amorphous In-Ga-Zn oxide (In:Ga:Zn = 3:2:1), O atom (bonded to 2 In and 1 Ga; 3.60 Å from the defect) at an O vacancy holding one H (charge +1; as H on metal; the missing O was bonded to 1 In and 2 Ga; nearest metals Ga at 1.7 Å, Ga at 2.1 Å, In at 2.5 Å, Ga at 3.0 Å and Zn at 3.6 Å) by LAK on r2SCAN geometries (remark: such values missed their lab check; a learned potential made the glass) => ¹⁷O QCC (C_Q) 4.20 MHz
am-InGaZnO4, O atom (bonded to 2 In and 2 Ga; 3.61 Å from the defect) at an O vacancy with one H 3.5 Å away (charge -1; as H on metal; the missing O was bonded to 3 In and 1 Ga; the metals nearest to the vacant site are In at 1.6 Å, In at 1.8 Å, In at 2.2 Å, Zn at 3.5 Å and Ga at 3.6 Å) by HSE06 on r2SCAN geometries (remark: such values missed their lab check; a learned potential made the glass; metals trap two of the electrons, and in HSE06 such forms are almost never as stable as charge +1; the sign means little, as η is near 1) => ¹⁷O QCC (C_Q) 1.41 MHz
amorphous indium gallium zinc oxide with an atomic ratio of In:Ga:Zn = 1:4:1, O atom (bonded to 2 Ga and 1 Zn at 1.79 to 1.96 Å), quenched sample no. 7, free of defects by LAK on r2SCAN geometries (remark: such values missed their lab check; a learned potential made the glass) => ¹⁷O QCC (C_Q) 4.74 MHz
amorphous indium gallium zinc oxide with an atomic ratio of In:Ga:Zn = 2:3:1, O atom (neighbours In at 2.08 Å (which has 5 O), In at 2.08 Å (6 O), Zn at 2.15 Å (5 O), In at 2.50 Å (5 O); 3.76 Å from the defect) at an O vacancy (charge 0; the missing O was bonded to 3 In and 1 Ga; nearest metals In at 1.7 Å, In at 2.3 Å, Ga at 2.5 Å, Ga at 2.8 Å and In at 2.8 Å) by DFT-r2SCAN (remark: such values missed their lab check; a learned potential made the glass) => ¹⁷O QCC (C_Q) 3.28 MHz, EFG asymmetry parameter η 0.73
amorphous indium gallium zinc oxide with an atomic ratio of In:Ga:Zn = 1:3:6, O atom (bonded to 1 Ga and 3 Zn; 1.82 Å from the defect) at an O vacancy with one H 3.7 Å away (charge -1; as H on metal; the missing O was bonded to 1 Ga and 3 Zn; the metals nearest to the vacant site are Ga at 1.3 Å, Ga at 1.7 Å, Zn at 2.3 Å, Zn at 3.3 Å and Zn at 3.4 Å) by LAK on r2SCAN geometries (remark: such values missed their lab check; a learned potential made the glass; metals trap two of the electrons, and in HSE06 such forms are almost never as stable as charge +1; the sign means little, as η is near 1) => ¹⁷O QCC (C_Q) 2.52 MHz
amorphous In-Ga oxide (In:Ga = 2:1), O atom (bonded to 3 Ga; 2.50 Å from the defect) at an O vacancy holding two H (charge +2; as one H on metal and a hydroxyl; the missing O was bonded to 2 In and 2 Ga; nearest metals Ga at 1.8 Å, Ga at 1.9 Å, In at 2.7 Å, In at 3.2 Å and Ga at 3.5 Å) by LAK on r2SCAN geometries (remark: such values missed their lab check; a learned potential made the glass; includes a lasting rearrangement of the glass) => ¹⁷O QCC (C_Q) 4.53 MHz
indium gallium oxide (amorphous, 1 In per 2 Ga), O atom (bonded to 3 In and 1 Ga; 3.69 Å from the defect) at interstitial H (charge -1; as H on metal; nearest metals In at 1.7 Å, In at 2.3 Å, Ga at 3.0 Å, In at 3.1 Å and Ga at 3.1 Å) by DFT-r2SCAN (remark: such values missed their lab check; a learned potential made the glass; usually not the lowest form at this charge) => ¹⁷O QCC (C_Q) -2.49 MHz, EFG asymmetry parameter η 0.61
amorphous Ga-Zn oxide (Ga:Zn = 2:1), O atom (bonded to 2 Ga and 1 Zn; to 2 Ga without the defect; 3.05 Å from the defect) at interstitial H (charge +1; as a hydroxyl; nearest metals Ga at 2.4 Å, Ga at 2.6 Å, Zn at 2.6 Å, Ga at 2.6 Å and Zn at 3.2 Å) by HSE06 on r2SCAN geometries (remark: such values missed their lab check; a learned potential made the glass) => ¹⁷O QCC (C_Q) 6.41 MHz
gallium zinc oxide (amorphous, 1 Ga per 2 Zn), O atom (bonded to 2 Ga and 2 Zn at 1.84 to 2.11 Å), quenched sample no. 5, free of defects by LAK on r2SCAN geometries (remark: such values missed their lab check; a learned potential made the glass) => ¹⁷O QCC (C_Q) 1.80 MHz
gallium zinc oxide (amorphous, 1 Ga per 1 Zn), O atom (bonded to 4 Zn; 3.43 Å from the defect) at an O vacancy with one H 2.8 Å away (charge -1; as H on metal; the missing O was bonded to 2 Ga and 1 Zn; the metals nearest to the vacant site are Ga at 1.5 Å, Zn at 1.9 Å, Ga at 2.1 Å, Zn at 3.3 Å and Ga at 3.4 Å) by DFT-r2SCAN (remark: such values missed their lab check; a learned potential made the glass; metals trap two of the electrons) => ¹⁷O QCC (C_Q) 1.99 MHz, EFG asymmetry parameter η 0.50
indium gallium oxide (amorphous, 1 In per 1 Ga), O atom (bonded to 2 In and 1 Ga at 1.85 to 2.09 Å), quenched sample no. 5, free of defects by r2SCAN with semicore states (remark: such values missed their lab check; a learned potential made the glass) => ¹⁷O QCC (C_Q) 5.88 MHz
indium zinc oxide (amorphous, 2 In per 1 Zn), O atom (bonded to 3 In and 1 Zn at 2.08 to 2.19 Å), quenched sample no. 5, free of defects by r2SCAN with semicore states (remark: such values missed their lab check; a learned potential made the glass) => ¹⁷O QCC (C_Q) -3.45 MHz
gallium zinc oxide (amorphous, 5 Ga per 1 Zn), O atom (bonded to 1 Ga and 2 Zn; 2.65 Å from the defect) at interstitial H (charge -1; as H on metal; nearest metals Zn at 1.6 Å, Ga at 1.7 Å, Ga at 3.0 Å, Ga at 3.1 Å and Ga at 3.6 Å) by HSE06 on r2SCAN geometries (remark: such values missed their lab check; a learned potential made the glass; usually not the lowest form at this charge; the sign means little, as η is near 1) => ¹⁷O QCC (C_Q) 5.49 MHz
indium zinc oxide (amorphous, 1 In per 2 Zn), O atom (bonded to 1 In and 3 Zn; 2.67 Å from the defect) at an O vacancy holding two H (charge 0; as two H on metals; the missing O was bonded to 1 In and 3 Zn; nearest metals Zn at 1.9 Å, Zn at 2.0 Å, In at 2.1 Å, Zn at 2.7 Å and Zn at 2.9 Å) by HSE06 on r2SCAN geometries (remark: such values missed their lab check; a learned potential made the glass) => ¹⁷O QCC (C_Q) -2.46 MHz
indium zinc oxide (amorphous, 1 In per 5 Zn), O atom (bonded to 1 In and 3 Zn; 2.96 Å from the defect) (the higher in coupling of 2 such) at an O vacancy (charge +2; the missing O was bonded to 2 In and 2 Zn; nearest metals Zn at 2.3 Å, Zn at 2.4 Å, In at 2.4 Å, In at 2.7 Å and Zn at 2.9 Å) by HSE06 on r2SCAN geometries (remark: such values missed their lab check; a learned potential made the glass; the sign means little, as η is near 1) => ¹⁷O QCC (C_Q) -1.42 MHz
amorphous indium gallium zinc oxide with an atomic ratio of In:Ga:Zn = 1:2:1, O atom (bonded to 3 In and 1 Ga; to 2 In and 1 Ga without the defect; 3.45 Å from the defect) at an O vacancy (charge +2; the missing O was bonded to 2 In, 1 Ga and 1 Zn; nearest metals In at 2.3 Å, In at 2.5 Å, Ga at 2.5 Å, Zn at 2.5 Å and In at 3.3 Å) by HSE06 on r2SCAN geometries (remark: such values missed their lab check; a learned potential made the glass) => ¹⁷O QCC (C_Q) 2.82 MHz